Calculated properties

Task: estimate the r²SCAN+rVV10 result for SnSbTe3 in P21/m.
Answer: formation energy from the elements -0.17 eV per atom

Task: estimate the r²SCAN+rVV10 result for Tl2O in P63/mmc.
Answer: formation energy from the elements -0.65 eV per atom
Experimentally, Tl2O (R-3m) has a formation enthalpy of -175 kJ/mol, or -0.605 eV/atom (298 K).